Compound & Symmetry & Case & Method & Mean ε_trans [%] \\
\hline
tetragonal strontium ruthenium niobium oxide Sr2RuNbO6 & #123 & [110] axis strained uniaxially by +2% & PBE & -0.591 \\
SiGe & P3m1 & +1.2% uniaxial strain along [11-20] & PBEsol & -0.243 \\
trigonal SnPt2S3Se3 & #156 & [11-20] axis strained uniaxially by -0.75% & r²SCAN+D3(BJ) & 0.315 \\
CdMn2Te3 & P3m1 & +2% uniaxial strain along [0001] & PBE & -0.679 \\
CaC2-type SrC2 & - & [110] axis strained uniaxially by +1.5% & PBE & -0.202 \\
hexagonal strontium calcium oxide SrCaO2 & #187 & [1-100] axis strained uniaxially by +2% & PBEsol & -0.459 \\
Ti2HfCN2 & I4/mmm & -4.5% uniaxial strain along [001] & r2SCAN & 0.897 \\
trigonal titanium chromium aluminum carbide TiCr3Al2C2 & #156 & [11-20] axis strained uniaxially by +1% & PBEsol & -0.211 \\
rhombohedral Cd2PI & #160 & [1-100] axis strained uniaxially by +2% & PBEsol & -0.656 \\
rhombohedral Ni3TeP3Cl3 & #146 & [0001] axis strained uniaxially by +0.8% & PBE+D3(BJ) & -0.186 \\
PbSi4C7 & P-6 & -0.75% uniaxial strain along [1-100] & PBE+D3(BJ) & 0.163 \\
hexagonal tungsten molybdenum sulfide WMoS4 & #187 & [0001] axis strained uniaxially by +2.4% & PBE+D3(BJ) & -0.070 \\
19H-SiC & #156 & [0001] axis strained uniaxially by +4.5% & PBEsol & -0.334 \\
trigonal indium gallium nitride InGaN2 & #156 & [1-100] axis strained uniaxially by -1.2% & PBE & 0.319 \\
rutile TiO2 & #136 & [110] axis strained uniaxially by +1.5% & PBEsol & -0.173 \\
orthorhombic CuGaAsBr & #24 & [100] axis strained uniaxially by -1.5% & PBE & 0.555 \\
RbKHgO2 & I4mm & +1.2% uniaxial strain along [001] & PBE & -0.475 \\
rhombohedral titanium molybdenum nitride Ti4MoN5 & #166 & [0001] axis strained uniaxially by +1.5% & PBEsol & -0.449 \\
trigonal SnSiC2 & #156 & [1-100] axis strained uniaxially by +3% & PBEsol & -0.538 \\
W3Mo5N8 & P-6m2 & +1.5% uniaxial strain along [0001] & r2SCAN & -0.352 \\
ThCr2Si2-type BaNi2As2 & - & [110] axis strained uniaxially by +1.2% & PBEsol & -0.508 \\
HfTa2C3 & P-3m1 & -1% uniaxial strain along [1-100] & PBEsol & 0.243 \\
tetragonal Si2GeSn & #115 & [001] axis strained uniaxially by -2% & r2SCAN & 0.590 \\
trigonal indium aluminum arsenide In2AlAs3 & #156 & [1-100] axis strained uniaxially by -3% & PBEsol & 0.880 \\